Calculated properties

At the HSE06 with spin-orbit coupling where it matters, over all directions level, cubic PbTiO₃ (Pm3̄m, cubic) shows an electron effective mass of 0.73 electron masses.
At the optB86b-vdW level, Ta2MoS6 (Cm) shows a formation energy of -1.06 eV per atom.
At the r2SCAN level, the (01-11) surface of Ti3MoAl2 (P-3m1) shows a surface energy of 2.46 J/m².
According to HSE06, Ga8AsP7Se32 (I222) has a computed band gap with spin-orbit coupling of 2.04 eV.
According to r2SCAN, orthorhombic Rh₂As (Pnma, orthorhombic) has a density of 10.83 g/cm³, an energy above competing phases of 109 meV/atom, a cohesive energy of 5.00 eV/atom and a states at Fermi level of 0.67 per eV per atom.
At the derived from HSE06, and from the study of self-trapping (r2SCAN, with the carrier's self-interaction removed), with any spin-orbit correction level, cubic Sc₃Al₅O₁₂ (Ia3̄d, cubic) shows a computed band gap, with any spin-orbit shift, less the depth of the self-trapped hole's level of 3.38 eV.
At the r2SCAN level, orthorhombic GeSeS(112) (I2₁2₁2₁, orthorhombic) shows a surface energy of 0.39 J/m².
According to r2SCAN+rVV10, InGaTe (P3m1) has a bulk modulus of 35 GPa.
According to r2SCAN, a dilute Rh impurity in trigonal YHf₂N₃ (P3̄m1, trigonal) has a heat of solution of Rh of 2.33 eV, a heat of solution of Rh at saturation of 2.88 eV and a change of volume by one atom of Rh of 4.7 Å³.
According to r2SCAN, orthorhombic Hf₂ZnN(021) (Cmcm, orthorhombic) has a surface energy of 2.16 J/m².
At the r2SCAN+rVV10 level, orthorhombic CdSiN₂ (Pna2₁, orthorhombic) shows a volume of 11.8 Å³ per atom.
At the r2SCAN+rVV10 level, monoclinic MnSn₂Br₆ (C2/m, monoclinic) shows a formation energy of -0.96 eV per atom.